Compound; Symmetry; Case; Functional; Remark; Result
TaWSi4; P4/mmm; (110) surface, 11.4 Å film; r2SCAN+SOC; -; calculated bandgap 0.00 eV
ilmenite-type LN; #148; mercury replacing lithium (Hg_Li), 1 out of 8; LDA+U; -; "total magnetic moment per cell 0.926 Bohr magnetons; max. atomic spin moment ms 0.287 Bohr magnetons"
Hg7Se2Te5; #8; -; r²SCAN; -; "lattice constant a 7.919 Å; b-axis lattice constant 4.571 Å; length of lattice vector c 26.26 Å"
Ba3CaFe2O9; #164; -; vdW-DF-C09; -; max. atomic spin moment ms 2.241 Bohr magnetons
BaSr2Lu2O5Te; #107; -; GGA-PBEsol; -; mean atomic volume 19.0 Å^3/atom
TiCu2; #63; (0 1 0) surface plane, d_slab = 4.5 Å; DFT-LDA; doubtful: it includes the strain energy of another functional's geometry; E_surf 1.93 J/m^2
ZnGa3Al12; #123; indium replacing aluminum (In_Al) (site 3 of 5), 1 out of 24; r²SCAN; -; ΔE_sub 0.72 eV
TiTaW; #156; hafnium replacing tantalum (Hf_Ta), 1 out of 9; MACE-MPA-0 (machine-learned potential); -; ΔE_sub 0.47 eV
nickel disulphide; -; platinum replacing nickel (Pt_Ni) in a sheet, 1 out of 8; HISS+SOC; -; "calculated largest eigenvalue gap in the neighborhood of the Fermi level 3.082 eV; calculated energy separation between the highest filled and lowest empty states 3.082 eV"
KAs4O6Br; #191; neutral missing arsenic atom (V_As), 36-site supercell; r²SCAN; -; "mean outward relaxation of the nearest neighbours around the defect 0.404 Å; largest displacement magnitude among host-lattice atoms 0.566 Å"
W3VS6Se2; #44; arsenic replacing sulfur (As_S) (next to 3 W), 1 out of 12; DFT-LDA; doubtful: it includes the strain energy of another functional's geometry; ΔE_sub 2.53 eV
BaCaZnNSb; #11; -; r²SCAN; -; mean atomic volume 25.3 Å^3/atom